First-principles data

DFT-r2SCAN predicts that Nb₁₂Ga₃Sn in #47 has a bare intraband plasma frequency ħω_p of 3.16 eV, a smallest principal value of unscreened ħω_p of 3.10 eV, an energy of the lowest plasmon mode of 19.27 eV, a fraction of incident sunlight absorbed by an opaque specimen of 37 %, a daylight transmittance of a 10 nm film of 18 % and a bandwidth of hyperbolic dispersion of 0.00 eV.
DFT-r2SCAN predicts that Hf4GeN2 in Cmcm has an optical reflectivity R at 450 nm of 43 %, an optical reflectivity R at 550 nm of 52 %, an optical reflectivity R at 633 nm of 52 % and an optical reflectivity R at 650 nm of 53 %.
r²SCAN+U predicts that Mn₂OF₃ in #63 has a principal component of the electric field gradient at the oxygen site of -10.0 ×10²¹ V/m², an O-site field-gradient asymmetry parameter of 0.20, an O quadrupolar coupling magnitude of 6.19 MHz and a highest zero-field quadrupole resonance frequency of the O nuclei of 1.84 MHz.
DFT-r2SCAN predicts that ScZr₂Cu in #139 has an optical reflectivity R at 450 nm of 55 %, an optical reflectivity R at 550 nm of 54 %, an optical reflectivity R at 633 nm of 59 % and an optical reflectivity R at 650 nm of 60 %.